| compound | symmetry | method | remark | E_mix (ref. RuAl and PtAl, both Pm-3m) [meV per atom] |
|---|---|---|---|---|
| Ru5Pt3Al8 | Pm-3m | HSE06 | doubtful: it includes the strain energy of another functional's geometry | -192.0 |